DFT results

1. α-cristobalite SiO₂(101) surface with 4.9 single silanol groups per nm², surface O atom (bonded to H and Si, and to Hf of the adsorbate; level with the adsorbate-free surface's top heavy atom) beside the adsorbed product of the step Hf-O-H* + AlMe3 → Hf-O-AlMe2* + CH4 (earlier: HfCl4 binds at O-H and loses Cl as HCl, then H2O replaces the grafted group's Cl with OH, releasing HCl (three times)), adsorbed at an areal density of 0.61/nm²: r2SCAN ΔSCF on r2SCAN+rVV10 geometries (remark: its lab check passed, but had no case like this; the product may have lower forms) O 1s XPS binding energy referred to the vacuum level of the surface before adsorption and calibrated to a single measured peak 539.98 eV, O 1s chemical shift referenced to the substrate's own O 1s line 2.01 eV, initial-state component of the O 1s binding energy shift with respect to the substrate line 1.80 eV, final-state (screening) contribution to the O 1s binding energy shift from the substrate line 0.21 eV